## antifluorite Mg₂C, cadmium substituting for magnesium, substitution level 1/32
DFT-LDA results
calculated widest gap near the Fermi level: 0.802 eV
calculated gap between filled and empty levels: 0.802 eV

## (11-20) TiTaZnC surface (space group No. 160), film thickness 4.6 Å
HSE06 hybrid DFT results
calculated band gap: 0.00 eV

## infinite-layer LaNiO₂, cerium substituting for lanthanum, substitution level 1/8
r2SCAN meta-GGA results
density of states within about 0.4 eV of the Fermi level: 0.197 states/eV per atom
spin polarisation near the Fermi level: 58.76 %
largest spin moment on one atom: 0.900 μB

## (100) NaAuSe₂ surface (space group No. 14), film thickness 13.6 Å
rMS-RPBEl results
ionization potential: 5.22 eV

## Mg2ZnSn5O8 (space group Pmm2)
GW (G0W0 from r2SCAN) results
calculated band gap: 1.76 eV

## MgPt₆Sn (space group No. 123), neutral antisite magnesium on the tin sublattice, 32 atoms per supercell
r2SCAN meta-GGA results
mean outward shift of the defect site's first shell of neighbours: -0.025 Å
largest shift of a host atom: 0.028 Å

## (010) ordered PbSe₀.₆Te₀.₄ surface (space group No. 71), film thickness 12.5 Å
PET-OMat-S (machine-learned potential) results
surface energy: 0.09 J/m²

## YSc₅InN₇ (space group No. 160), lead substituting for scandium (site 2 of 5), substitution level 1/15
r2SCAN meta-GGA results
net spin moment of the cell: 1 μB
largest spin moment on one atom: 0.199 μB